First-principles data

Crystal, Method, Remark, Result
one Si atom on free-standing monolayer h-BN with a divacancy, rev-vdW-DF2 on r2SCAN+rVV10 geometries, "r2SCAN+rVV10 missed the one such barrier measured; only between two bound sites, not for getting free; leaving the opening costs more; partly strain, at r2SCAN+rVV10's lattice constant", penetration barrier relative to the lowest-energy binding site 0.66 eV
"one Re atom on free-standing monolayer 1T-PtS2 with two S vacancies, one in each face and as close as they can be", r2SCAN+rVV10, not checked against measurements; may not be converged; the empty opening is metastable; a lower state that displaces an atom of the sheet isn't counted, "permeation barrier across the sheet, referenced to the lowest-energy site 1.40 eV"
lone Nb atom on a substrate-free pristine 1T-PtS₂ single layer, HSE06+rVV10 on r2SCAN+rVV10 geometries, "not checked against measurements; at its deepest site the atom has taken the place of one Pt, which it pushed off", "permeation barrier across the sheet, referenced to the lowest-energy site 2.44 eV"
individual Re atom on a free-standing 1H-WS₂ monolayer in which O occupies one S site of the upper S plane, RPBE on r2SCAN+rVV10 geometries, not checked against measurements; assumes that the spin changes freely; a lower state that displaces an atom of the sheet isn't counted, "permeation barrier across the sheet, referenced to the lowest-energy site 3.86 eV"
"lone tantalum adatom on suspended monolayer 1H-MoSe₂ with one Mo and three of its coordinating Se atoms missing, cut from the upper surface", rev-vdW-DF2 on r2SCAN+rVV10 geometries, not checked against measurements; leaving the opening costs more, "permeation barrier across the sheet, referenced to the lowest-energy site 1.21 eV"
single C atom on a pristine freestanding 1H-MoS₂ monolayer, rev-vdW-DF2 on r2SCAN+rVV10 geometries, "r2SCAN+rVV10 missed the one such barrier measured; bonds of the sheet break open; only between two bound sites, not for getting free; a lower state that displaces an atom of the sheet isn't counted; partly strain, at r2SCAN+rVV10's lattice constant", penetration barrier relative to the lowest-energy binding site 1.32 eV
"one Sn atom on free-standing monolayer 1T-PtSe2 with two Se vacancies, one in each face and as close as they can be", rev-vdW-DF2 on r2SCAN+rVV10 geometries, not checked against measurements; leaving the opening costs more, "permeation barrier across the sheet, referenced to the lowest-energy site 1.22 eV"